Crystal  Symmetry  System  Functional  Remark  Result
beta-silicon carbide  -  P_Si, each chemical potential set to the energy per atom of the pure element  HSE06  not checked against measurements  formation energy with Fermi level in mid gap 0.32 eV; most stable charge with Fermi level in mid gap 1 e; formation energy with Fermi level at valence band top (charge +1) -0.80 eV
rhombohedral LaAlO3  R-3c  Cl on O's site, with the pure elements as reservoirs  r2SCAN with HSE06 band edges  not converged with the cell's size; not checked against measurements  formation energy with Fermi level in mid gap 4.35 eV; most stable charge with Fermi level in mid gap 1 e
wurtzite GaN  P63mc  interstitial K, with the pure elements as reservoirs  HSE06  a lower state may be missing; not checked against measurements  formation energy with Fermi level in mid gap 7.61 eV; most stable charge with Fermi level in mid gap 1 e; formation energy with Fermi level at valence band top (charge +1) 6.00 eV
ordered Ge0.25Si0.75  P-4m2  Br_Ge, chemically ordered alloy, elemental reservoirs (Δμi = 0 for all species)  r2SCAN with HSE06 band edges  not checked against measurements  formation energy with Fermi level in mid gap 2.96 eV; most stable charge with Fermi level in mid gap 1 e
rutile tin dioxide  P42/mnm  Sr_Sn, each chemical potential set to the energy per atom of the pure element  HSE06  not checked against measurements  formation energy with Fermi level in mid gap 3.08 eV; most stable charge with Fermi level in mid gap -2 e; formation energy with Fermi level at valence band top (charge +2) 2.71 eV; formation energy with Fermi level at valence band top (charge +1) 3.28 eV; formation energy with Fermi level at valence band top (charge -1) 4.81 eV; formation energy with Fermi level at valence band top (charge -2) 5.94 eV
bixbyite indium oxide  -  P_In, 24d Wyckoff site, 6-fold oxygen coordination, average distance 2.19 Å, chemical potentials equal to those of the pure elements  r2SCAN with HSE06 band edges  not checked against measurements  formation energy with Fermi level in mid gap -2.29 eV; most stable charge with Fermi level in mid gap 2 e
hexagonal lanthanum oxide  -  Cl_O, 1a site coordinated by 6 La and 6 O, average neighbour distance 2.94 Å, with elemental reservoirs  HSE06  a lower state may be missing; not checked against measurements  formation energy with Fermi level in mid gap 1.13 eV; most stable charge with Fermi level in mid gap 1 e; formation energy with Fermi level at valence band top (charge +1) -1.51 eV
corundum-type gallium oxide  -  Ti_i, each chemical potential set to the energy per atom of the pure element  r2SCAN with HSE06 band edges  a lower state may be missing; the guest may have taken a host atom's site; an unsure finite-size correction; not checked against measurements  formation energy with Fermi level in mid gap -3.51 eV; most stable charge with Fermi level in mid gap 4 e
Al7BN8  Cm  Mo_B, chemically ordered alloy, elemental reservoirs (Δμi = 0 for all species)  rev-vdW-DF2 with HSE06 band edges  not checked against measurements  formation energy with Fermi level in mid gap 2.16 eV; most stable charge with Fermi level in mid gap 1 e
ordered Hf0.5Zr0.5O2  P21  As_i, chemically ordered alloy, elemental reservoirs (Δμi = 0 for all species)  rev-vdW-DF2 with HSE06 band edges  a lower state may be missing; not checked against measurements  formation energy with Fermi level in mid gap 6.38 eV; most stable charge with Fermi level in mid gap 1 e
sinoite (disilicon dinitride oxide)  -  Cl_O, each chemical potential set to the energy per atom of the pure element  r2SCAN with HSE06 band edges  not converged with the cell's size; not checked against measurements  formation energy with Fermi level in mid gap 4.89 eV; most stable charge with Fermi level in mid gap 1 e
zinc-blende GaSb  F-43m  F on Sb's site, with the pure elements as reservoirs  rev-vdW-DF2 with HSE06 band edges  an unsure finite-size correction; not checked against measurements  formation energy with Fermi level in mid gap -1.59 eV; most stable charge with Fermi level in mid gap -2 e